At the vdW-DF2 level, Sr4Sb2O (No. 107) shows an elastic constant C33 of 46.27 GPa, an elastic constant C44 of 24.07 GPa, a Poisson's ratio (Hill average) of 0.225, a longitudinal speed of sound in a polycrystal of 3.946 km/s, a transverse speed of sound in a polycrystal of 2.351 km/s and an elastic Debye temperature of 242.5 K.
At the PBEsol level, HfMnCoPt (Pmmm) (-1% biaxial strain in the (001) plane) shows a lattice constant a of 3.624 Å, a lattice constant b of 3.829 Å, a lattice constant c of 4.087 Å, a density of 14.27 g/cm³, a mean distance to the nearest neighbour of 2.636 Å and a shortest distance from Mn to its first shell of neighbours of 2.636 Å.